Simulation summary

| formula | symmetry | case | theory | remark | result | measured |
|---|---|---|---|---|---|---|
| LaB4C2 | Amm2 | neutral lanthanum-site vacancy, calculated in a cell of 28 atoms | revPBE | - | electronic DOS in a window of about ±0.4 eV centered on the Fermi energy 0.064 states/eV per atom | - |
| Hf8N5 | P-4m2 | phosphorus replacing nitrogen (site 3 of 4), on 1 of 10 sublattice sites | r2SCAN meta-GGA | - | electronic DOS in a window of about ±0.4 eV centered on the Fermi energy 0.434 states/eV per atom | - |
| Zr8C3N5 | Cmm2 | - | rSCAN | - | electronic DOS in a window of about ±0.4 eV centered on the Fermi energy 0.252 states/eV per atom | - |
| ordered CoTa1.5Nb1.5S6 | P321 | - | DFT (PBEsol) | - | electronic DOS in a window of about ±0.4 eV centered on the Fermi energy 0.491 states/eV per atom; excess enthalpy over a mechanical mixture of P6322 CoTa3S6 and P6322 CoNb3S6 -0.687 meV per atom | - |
| MoRu | P-6m2 | neutral ruthenium-on-molybdenum antisite defect, biaxially strained by +1.6% in the (0001) plane, cell of 36 atoms | DFT (PBE) | - | electronic DOS in a window of about ±0.4 eV centered on the Fermi energy 0.982 states/eV per atom | - |
| MoRu3 | P63/mmc | vanadium replacing molybdenum, x_V = 25% | revPBE | - | electronic DOS in a window of about ±0.4 eV centered on the Fermi energy 1.043 states/eV per atom | - |
| LiZn3 | P63/mmc | neutral zinc-on-lithium antisite defect, calculated in a cell of 24 atoms | DFT (PBE) | doubtful | electronic DOS in a window of about ±0.4 eV centered on the Fermi energy 0.226 states/eV per atom | - |
| In2AlP2Sb | P-3m1 | neutral indium-site vacancy, calculated in a cell of 24 atoms | r2SCAN meta-GGA | - | electronic DOS in a window of about ±0.4 eV centered on the Fermi energy 0.326 states/eV per atom | - |
| W3Ge2Si4 | C2/m | - | r2SCAN meta-GGA | - | electronic DOS in a window of about ±0.4 eV centered on the Fermi energy 0.135 states/eV per atom | - |
| FeNi2 | I4/mmm | - | DFT (PBE) | - | electronic DOS in a window of about ±0.4 eV centered on the Fermi energy 0.984 states/eV per atom; degree of spin polarisation around E_F -52.20 %; max. atomic spin moment m_s 2.689 μB | - |
| WSnS4 | Pmma | - | DFT-LDA | doubtful: it relaxed to a cell whose proportions differ from the given one's by over 8% | electronic DOS in a window of about ±0.4 eV centered on the Fermi energy 0.324 states/eV per atom | - |
| VTaC2 | P4/mmm | neutral N interstitial, 32-atom cell | DFT (PBE) | - | electronic DOS in a window of about ±0.4 eV centered on the Fermi energy 0.437 states/eV per atom | - |
| PdAuSn8 | C2 | neutral hydrogen in an interstitial position, calculated in a cell of 30 atoms | r2SCAN meta-GGA | - | electronic DOS in a window of about ±0.4 eV centered on the Fermi energy 0.374 states/eV per atom | - |
| Ti3Ag | Imm2 | - | r2SCAN meta-GGA | - | electronic DOS in a window of about ±0.4 eV centered on the Fermi energy 1.292 states/eV per atom | - |
| In4CN3 | Pm-3m | neutral nitrogen-on-carbon antisite defect, calculated in a cell of 32 atoms | DFT (PBEsol) | - | electronic DOS in a window of about ±0.4 eV centered on the Fermi energy 0.287 states/eV per atom | - |
| Si2CGe | Pmn21 | indium replacing silicon (3-fold site), x_In = 25% | DFT (PBEsol) | doubtful | electronic DOS in a window of about ±0.4 eV centered on the Fermi energy 0.095 states/eV per atom | - |
| ScRu | R-3m | ε_biaxial = +2%, strain plane (111) | DFT (PBEsol) | - | electronic DOS in a window of about ±0.4 eV centered on the Fermi energy 0.841 states/eV per atom | - |
| Pd2Si | Pnma | - | LAK | - | electronic DOS in a window of about ±0.4 eV centered on the Fermi energy 0.182 states/eV per atom | - |
| PtNiSi2 | Pm | - | r2SCAN meta-GGA | - | electronic DOS in a window of about ±0.4 eV centered on the Fermi energy 0.262 states/eV per atom | - |
| LaYScTl9 | P3m1 | - | DFT-LDA | - | electronic DOS in a window of about ±0.4 eV centered on the Fermi energy 0.524 states/eV per atom | - |
| VMnB4 | Pmmm | - | DFT-LDA | - | electronic DOS in a window of about ±0.4 eV centered on the Fermi energy 0.476 states/eV per atom; degree of spin polarisation around E_F 4.55 %; max. atomic spin moment m_s 1.515 μB | - |
| Si4CGe3 | R3m | cobalt replacing silicon (next to 1 C), on 1 of 16 sublattice sites | DFT (PBEsol) | - | electronic DOS in a window of about ±0.4 eV centered on the Fermi energy 0.185 states/eV per atom | - |
| ZrV2 | I41/amd | hafnium replacing zirconium, +2.4% biaxial strain in the (001) plane, 1/8 doping | AM05 | - | electronic DOS in a window of about ±0.4 eV centered on the Fermi energy 1.812 states/eV per atom | - |
| Ru2Cu3Al5 | C2/m | - | DFT (PBE) | - | electronic DOS in a window of about ±0.4 eV centered on the Fermi energy 0.336 states/eV per atom | - |
| ordered In1.5Al0.5BSb3 | P2 | - | r2SCAN meta-GGA | - | electronic DOS in a window of about ±0.4 eV centered on the Fermi energy 0.057 states/eV per atom | - |
| TaW2N3 | P-6m2 | - | WC | - | electronic DOS in a window of about ±0.4 eV centered on the Fermi energy 0.455 states/eV per atom | - |
| Fe3Co2Ni | P4/mmm | - | PW91 | - | electronic DOS in a window of about ±0.4 eV centered on the Fermi energy 0.930 states/eV per atom; degree of spin polarisation around E_F -67.72 %; max. atomic spin moment m_s 2.858 μB | - |
| Ru5Pt | P-6m2 | neutral ruthenium-site vacancy (site 2 of 3), biaxially strained by +1.5% in the (0001) plane, cell of 24 atoms | DFT (PBEsol) | - | electronic DOS in a window of about ±0.4 eV centered on the Fermi energy 1.111 states/eV per atom | - |
| NbWSe4 | P-6m2 | neutral selenium-site vacancy (next to 3 Nb), calculated in a cell of 24 atoms | rev-vdW-DF2 | - | electronic DOS in a window of about ±0.4 eV centered on the Fermi energy 0.248 states/eV per atom | - |
| W | Im-3m | - | DFT (PBE) | - | electronic DOS in a window of about ±0.4 eV centered on the Fermi energy 0.484 states/eV per atom; Hill-averaged shear modulus G_H 147.5 GPa; Hill-averaged Young's modulus 380.9 GPa; elastic stiffness coefficient c11 512.0 GPa; elastic stiffness coefficient c12 199.3 GPa; elastic stiffness coefficient c44 142.0 GPa | shear modulus 161 GPa (polycrystal, 293 K), Young's modulus 411 GPa (fiber), C11 501 GPa (bcc), C12 198 GPa (bcc), C44 151.5 GPa (single crystal) |
| Heusler Co2FeSi | - | neutral cobalt-site vacancy, calculated in a cell of 32 atoms | DFT (PBE) | doubtful | electronic DOS in a window of about ±0.4 eV centered on the Fermi energy 0.665 states/eV per atom; degree of spin polarisation around E_F -40.30 % | - |
| AuAg9In2 | P4/mmm | cadmium replacing indium, on 1 of 4 sublattice sites | DFT (PBEsol) | doubtful | electronic DOS in a window of about ±0.4 eV centered on the Fermi energy 0.266 states/eV per atom | - |